Calculated properties

MgAu2PbSn2 in R3m, Ge dopant on a Sn site (3-fold site), Ge doping level: 25% by DFT-PBEsol → lattice constant a 4.540 Å, lattice parameter c 23.89 Å, mean dopant–neighbour distance over the 3 closest atoms 2.743 Å, relative change in volume per atom -2.351 %
InP (110) surface, 4.2 Å slab by DFT-PBE → ionisation energy 5.40 eV [experiment: ionisation energy = 5.69 eV (zincblende, (110) face, 300 K, photoemission)]
TiMoC in P3m1 by DFT-PBEsol → DOS within ~0.2 eV of E_F 0.633 states/eV per atom, average band velocity magnitude at E_F 2.082 10⁵ m/s
PtNiSi2 in Pmn21, (010) surface, 10.8 Å film by WC → work function Φ 4.83 eV
Al6AgAu in P4/mmm by EAM (force field) → energy relative to the composition-weighted average of Al3Ag and Al3Au in their Pm-3m forms -2.598 meV/atom
Sb2S3 in R-3m, two-dimensional (2D) nanosheet, 1L by r2SCAN+D3(BJ) → ionisation energy 5.93 eV
cubic Mg2Sn (111) surface, 7.8 Å slab by DFT-PBEsol → conduction band minimum below the vacuum level 3.11 eV
Si5C in P3m1, (11-20) surface, 5.4 Å film by DFT-r2SCAN (remark: doubtful: it includes the strain energy of another functional's geometry) → surface energy per unit area 1.08 J/m^2
Cd2PI in P3m1, (11-20) surface, 8.7 Å film by revTPSS → conduction band minimum below the vacuum level 3.71 eV
SnSiC2 in Cm by SevenNet-l3i5 (machine-learned potential) → formation enthalpy 0.33 eV per atom
Bi3SbTe6 in Pm, sheet, 1 layer by PBE+D3(BJ) → energy of cleavage 0.45 J/m^2
ZnInGaTe4 in I-4 by DFT-r2SCAN → directionally averaged hole effective mass (harmonic mean) 0.245 mₑ, energy relative to the composition-weighted average of ZnIn2Te4 and ZnGa2Te4 in their I-4 forms 3.618 meV/atom
LuScGe2O7 in C2 by vdW-DF (remark: doubtful: it includes the strain energy of another functional's geometry) → formation enthalpy -2.61 eV per atom
graphite (C) in P63/mmc, two-dimensional (2D) nanosheet, 1L by rev-vdW-DF2 → energy of cleavage 0.36 J/m^2
CdSb in Pbca, (010) surface, 8.3 Å film by DFT (LDA) → ionisation energy 4.66 eV
AgCu2 in P-3m1 by EAM (force field) → cell volume per atom 14.1 A^3/atom
MgZn2O3 (010) surface in Imm2, 4.8 Å slab by DFT-PBEsol → surface energy per unit area 1.11 J/m^2
ordered PdTe0.5Se1.5 in P21, two-dimensional (2D) nanosheet, 1L by PBE+rVV10L (remark: doubtful: it includes the strain energy of another functional's geometry) → formation enthalpy -0.13 eV per atom
Heusler LuCu2In (110) surface in Fm-3m, 7.0 Å slab by DFT-PBE → surface energy per unit area 1.21 J/m^2
AuCuSn8 (010) surface in C222, 17.7 Å slab by PBE+rVV10L → work function Φ 4.06 eV
InGaNSb (11-20) surface in P3m1, 7.7 Å slab by RPBE+D3 (remark: doubtful: it includes the strain energy of another functional's geometry) → surface energy per unit area 0.24 J/m^2
YScO3 (11-20) surface in P3m1, 3.5 Å slab by DFT-PBE → conduction band minimum below the vacuum level 1.90 eV
Ga3AlP3As in Cm by DFT-PBE → cell volume per atom 21.5 A^3/atom
TaAs in P63/mmc by DFT-PBE → DOS within ~0.4 eV of E_F 0.326 states/eV per atom
YSc2N3 in P2/m, C dopant on a N site (site 4 of 4), site fraction 1/12 by DFT-r2SCAN → lattice constant a 5.710 Å, length of lattice vector b 3.300 Å, lattice parameter c 8.085 Å, mean dopant–neighbour distance over the 6 closest atoms 2.344 Å, relative change in volume per atom 0.921 %
Li2NbBiO6 (11-20) surface in R-3, 5.2 Å slab by DFT-PBEsol → calculated direct gap E_g,dir 1.178 eV
HfZrTi2Si4Ge4 in P2 by MS2 (remark: doubtful: it includes the strain energy of another functional's geometry) → formation enthalpy -0.47 eV per atom
In2Ga2AlP5 in Cm by DFT-PBEsol → electron effective mass m* 0.11 mₑ
LaYO3 in P3m1, (11-20) surface, 3.8 Å film by DFT-PBE → calculated band gap 2.90 eV
ordered Al0.75In0.25N in P-43m by r2SCANh → calculated width of the largest electronic gap close to E_F 3.748 eV, calculated energy gap between occupied and unoccupied states 3.748 eV
HfGeSi4N8 in Pm by MACE-MPA-0 (machine-learned potential) → elastic-constant Debye temperature T_D 544.0 K
LiPt7 in Fm-3m by PW91 → DOS within ~0.4 eV of E_F 1.019 states/eV per atom